First-principles data

Formula	Case	Theory	Remark	ΔEB(Hf 4f7/2) relative to the substrate line [eV]
monoclinic HfO₂(-111) fluorinated to 18.3 F atoms/nm²	surface Hf atom (bonded to 4 O and 4 F; 2.4 Å below the adsorbate-free surface's top heavy atom; one of 3 alike) beside intact adsorbed Sn(NMe2)4, surface concentration Γ = 0.76 nm⁻²	HSE06 ΔSCF on r²SCAN+rVV10 geometries	its lab check passed, but had no case like this; the surface is metastable, as it has a lower form; a bond of the surface opens; less sure for a transition metal in a compound	0.85